Calculated properties

Crystal, Symmetry, Theory, Remark, Elastic Debye temperature θD [K]
Rb₂SeBr₄, "I4/mmm, no. 139", SG4, -, 117.2
Lu₂Si₂O₇, "C2/m, no. 12", PBEsol, -, 464.8
KNa₂BiBr₆, "R3, no. 146", PBEsol, -, 119.8
MgNi₂In, "P4/mmm, no. 123", PBEsol, -, 331.4
Lu₂ZnTiO₆, "R3̄, no. 148", PBEsol, -, 397.5
ordered Rb₀.₅K₀.₅ZnP, "P3̄m1, no. 164", PBEsol, -, 321.3
V₂Cu₃Pd₃, "C222, no. 21", MACE-MPA-0 (machine-learned potential), not the ground state, 378.7
CdSiPAs, "I2₁2₁2₁, no. 24", PBEsol, -, 329.9
Mg2Ge4TeS2Se3, Cm, PET-OMAD-S (machine-learned potential), -, 263.1
MoNi5, Cmmm, r²SCAN, -, 484.8
Al2SiSe, I-42d, r²SCAN, -, 412.5
Ca₂AuO₂Br, "R3̄m, no. 166", HSE06, -, 260.3